ReAl$_{6}$ (Cmcm, orthorhombic), chlorine displaced off-center from the aluminum lattice site, crystallographic Al site with multiplicity 8 and Wyckoff letter e | PBEsol + defect scattering theory (remark: not checked against measurements; only the initial slope, as a whole at.% may add far less) | residual resistivity in the dilute limit (averaged over directions) 68.7 μΩ cm per at.%
the aqueous oxidation of the Si-Sn bond of SiH3-SnH3 (a cluster model of SiGeSn) by peracetic acid, 3 further explicit waters, etchant at 1 mol/L, multistep oxidation | PBE0-D3(BJ)/SMD//B3LYP-D4 (remark: this method missed its lab check) | Gibbs energy barrier at 25 °C (largest rise from the reactants or any minimum reached first) 95.1 kJ/mol | log10 of the Eyring rate per bond in s⁻¹ (25 °C, 1 mol/L of etchant) -3.9
OH-terminated α-cristobalite SiO$_{2}$(101) bearing 4.9 single Si–OH groups per square nanometer, O atom (in a molecule with no bond to the surface; bonded to C and Sb; accepting an H bond from O; one of 3 alike) of intact adsorbed Sb(OEt)3, adsorbed at a surface density of 0.61 × 10¹⁴ per cm² | r2SCAN ΔSCF on r2SCAN+rVV10 geometries (remark: its lab check passed, but had no case like this) | initial-state part of the O 1s shift (relative to the substrate's own line) -0.12 eV
(V_O + 2H) defect near the interface of SiO$_{2}$ on the polar surfaces of GaN, depth 2.5 Å in a-SiO$_{2}$ from interface 1 with the Ga face (0001) of GaN | HSE06 (remark: one site in one model; the defect moves or rebonds away from this site; this method missed its lab check) | transition level above valence band of GaN (+2/0) 2.00 eV
Si(100)-(2×1), with one Br on each dimer atom, one impact of a neutral 50 eV Ar atom, incident at 30° from the normal, on a line that passes 1.79 Å from Br 2.1 Å above the top and 1.40 Å from Si at the top, slab at 0 K | r2SCAN molecular dynamics (remark: one trajectory, not a mean) | greatest depth of the Ar (below the host's highest atom, negative above it) 0.49 Å | closest approach of the projectile to any Br atom 1.96 Å | closest approach of the projectile to any Si atom 1.40 Å | greatest recoil energy of any of the slab's Si atoms 24.29 eV | greatest recoil energy of any of the slab's Br atoms 2.70 eV
reaction in which HF$_{2}$⁻ cleaves the Ge–N bond of GeF$_{3}$-NHGe(OH)$_{3}$, a model fragment of an oxidised germanium nitride surface, in an aqueous medium, explicit solvation by 3 further H2O, 1 mol dm⁻³ etchant, by an associative mechanism | ωB97M-V/SMD//B3LYP-D4 (remark: this method missed its lab check; the change with temperature is unreliable) | Gibbs energy barrier at 80 °C (largest rise from the reactants or any minimum reached first) 47.6 kJ/mol | log10 of the Eyring rate per bond in s⁻¹ (80 °C, 1 mol/L of etchant) 5.8
zinc-blende gallium arsenide (F$\bar{4}$3m, cubic), Zn incorporated on the Ga sublattice complexed with an As-site vacancy, charge -1, spin 1/2, about Cs symmetry, nucleus: As with 4 Ga at 2.45 to 2.49 Å, 2.49 Å from the atom with the most spin | HSE06 (remark: this charge is never the stable one; the isotropic part lacks core polarization; in a test radical the isotropic part was over 25% off the all-electron value) | principal ⁷⁵As hyperfine value (smallest in size) 105 MHz | principal ⁷⁵As hyperfine value (middle in size) 109 MHz | principal ⁷⁵As hyperfine value (largest in size) 154 MHz
hydroxylated (0001) surface of hexagonal La$_{2}$O$_{3}$ with 10.0 OH groups per nm², C atom (in C6H17HfN2O; bonded to 3 H and C; one of 2 alike) of the adsorbed product of the step O-Hf(NEtMe)3* + H2O → O-Hf(NEtMe)2(OH)* + HNEtMe (earlier: Hf(NEtMe)4 binds at O-H and loses NEtMe as HNEtMe), adsorbed at a surface density of 0.83 × 10¹⁴ per cm² | HSE06 ΔSCF on r2SCAN+rVV10 geometries (remark: its lab check passed, but had no case like this; one of several forms of this termination; the surface is metastable, as it has a lower form; the product may have lower forms; a little less sure, as it converged slowly) | core-level C 1s binding energy (from the vacuum level of the adsorbate-free surface, calibrated to one measured line) 288.75 eV